[r²SCAN] orthorhombic FeCaO3 in Pnma, No. 62: μ_0M_s = 0.86 T, spin polarization ratio at the Fermi level = 2 %
[r²SCAN] triclinic V4O7 in P-1, No. 2: μ_0M_s = 0.64 T, spin polarization ratio at the Fermi level = 100 %